With PBEsol+DMFT, we obtain for δ′-Ti2N (space group I41/amd) a largest lasting magnetic moment of any d shell in the paramagnetic regime of 0.048 μ_B, a largest instantaneous d-shell moment m_inst of 1.558 μ_B and a ratio of the quasiparticle effective mass to the band mass of 1.201.
Calculations on NiCuIn (space group Imma, No. 74) (at p = 4.5 GPa) with PBEsol+DMFT yield a largest lasting magnetic moment of any d shell in the paramagnetic regime of 0.077 μ_B, a largest instantaneous d-shell moment m_inst of 0.980 μ_B and a ratio of the quasiparticle effective mass to the band mass of 1.305.
Calculations on MnFe2Ga (space group P4/mmm) with PBEsol+DMFT (remark: not the ground state) yield a largest lasting magnetic moment of any d shell in the paramagnetic regime of 2.442 μ_B and a largest instantaneous d-shell moment m_inst of 2.932 μ_B.
Calculations on FeCo₃Ge (space group Cmcm, No. 63) (at p = 2 GPa) with PBEsol+DMFT yield a largest lasting magnetic moment of any d shell in the paramagnetic regime of 2.507 μ_B and a largest instantaneous d-shell moment m_inst of 2.723 μ_B.
Calculations on MnPd₅Si (space group P4/mmm, No. 123) ((001) in-plane biaxial strain of +3.6%) with PBEsol+DMFT yield a largest lasting magnetic moment of any d shell in the paramagnetic regime of 4.165 μ_B and a largest instantaneous d-shell moment m_inst of 4.239 μ_B.
Calculations on Cr₃Ir (space group Pm3̄m, No. 221) with PBEsol+DMFT yield a largest lasting magnetic moment of any d shell in the paramagnetic regime of 0.422 μ_B, a largest instantaneous d-shell moment m_inst of 2.082 μ_B and a ratio of the quasiparticle effective mass to the band mass of 1.410.
Calculations on Ca₂Ti₂As₂OCl₂ (space group I4/mmm, No. 139) ((001) in-plane biaxial strain of +0.75%) with PBEsol+DMFT yield a largest lasting magnetic moment of any d shell in the paramagnetic regime of 0.348 μ_B, a largest instantaneous d-shell moment m_inst of 1.496 μ_B and a ratio of the quasiparticle effective mass to the band mass of 1.445.
With PBEsol+DMFT, we obtain for TiAlO3 (space group R-3) (+1.5% biaxial strain in the (0001) plane) a largest lasting magnetic moment of any d shell in the paramagnetic regime of 0.684 μ_B, a largest instantaneous d-shell moment m_inst of 1.356 μ_B and a ratio of the quasiparticle effective mass to the band mass of 2.380.
With PBEsol+DMFT, we obtain for Ti₆O (space group P3̄1m, No. 162) a largest lasting magnetic moment of any d shell in the paramagnetic regime of 0.110 μ_B, a largest instantaneous d-shell moment m_inst of 1.649 μ_B and a ratio of the quasiparticle effective mass to the band mass of 1.247.
With PBEsol+DMFT, we obtain for Cr₃Al (space group Pm3̄n, No. 223) a largest lasting magnetic moment of any d shell in the paramagnetic regime of 0.177 μ_B, a largest instantaneous d-shell moment m_inst of 1.981 μ_B and a ratio of the quasiparticle effective mass to the band mass of 1.278.
With PBEsol+DMFT, we obtain for Mo₂ZnO₄ (space group Fd3̄m, No. 227) (uniaxially strained by -0.75% along [110]) a largest lasting magnetic moment of any d shell in the paramagnetic regime of 0.469 μ_B, a largest instantaneous d-shell moment m_inst of 1.795 μ_B and a ratio of the quasiparticle effective mass to the band mass of 1.522.
With PBEsol+DMFT, we obtain for manganese aluminum (space group Pm3̄m, No. 221) ((110) in-plane biaxial strain of +0.5%) a largest lasting magnetic moment of any d shell in the paramagnetic regime of 2.467 μ_B and a largest instantaneous d-shell moment m_inst of 2.904 μ_B.
With PBEsol+DMFT, we obtain for Fe3Ge (space group Fm-3m) a largest lasting magnetic moment of any d shell in the paramagnetic regime of 2.352 μ_B and a largest instantaneous d-shell moment m_inst of 2.608 μ_B.
With PBEsol+DMFT, we obtain for Hf₄TiMo (space group Amm2, No. 38) (at p = 8 GPa) a largest lasting magnetic moment of any d shell in the paramagnetic regime of 0.256 μ_B, a largest instantaneous d-shell moment m_inst of 1.693 μ_B and a ratio of the quasiparticle effective mass to the band mass of 1.088.
With PBEsol+DMFT, we obtain for PdCo₄ (space group C2/m, No. 12) a largest lasting magnetic moment of any d shell in the paramagnetic regime of 1.200 μ_B, a largest instantaneous d-shell moment m_inst of 1.753 μ_B and a ratio of the quasiparticle effective mass to the band mass of 3.052.
With PBEsol+DMFT, we obtain for VCo₃ (space group I4/mmm, No. 139) a largest lasting magnetic moment of any d shell in the paramagnetic regime of 0.430 μ_B, a largest instantaneous d-shell moment m_inst of 1.848 μ_B and a ratio of the quasiparticle effective mass to the band mass of 1.609.